Computed values

formula	space group	measured	theory	result
RhPtSb2 (rhodium platinum antimonide)	P-3m1	-	BEEF-vdW	density 10.78 g/cm³; states at Fermi level 0.52 per eV per atom
Hf2Pd3Au3	P-4m2	-	r²SCAN	density 15.65 g/cm³; energy above competing phases 18 meV/atom; cohesive energy 5.10 eV/atom; states at Fermi level 0.25 per eV per atom
C15 LaRu2	Fd-3m	-	GGA-PBE	density 9.88 g/cm³; cohesive energy 6.00 eV/atom; states at Fermi level 1.30 per eV per atom
Tl3OBr	P6_3/mmc	-	r2SCAN+rVV10	density 8.88 g/cm³; energy above competing phases 9 meV/atom; cohesive energy 3.06 eV/atom
Ta7Mo2Hg	P4/nmm	-	r2SCAN+rVV10	density 15.65 g/cm³; energy above competing phases 25 meV/atom; cohesive energy 7.14 eV/atom; states at Fermi level 0.76 per eV per atom
Ag3NbS4 (silver niobium sulfide)	P-43m	-	r²SCAN	density 4.08 g/cm³; energy above competing phases -20 meV/atom; cohesive energy 3.92 eV/atom
calcium dialuminate (CaAl4O7)	C2/c	density 2.91 g/cm³ (monoclinic)	r²SCAN	density 2.90 g/cm³; energy above competing phases 2 meV/atom; cohesive energy 6.34 eV/atom
TlTiSbO6	P312	-	r²SCAN	density 7.07 g/cm³; energy above competing phases 31 meV/atom; cohesive energy 4.84 eV/atom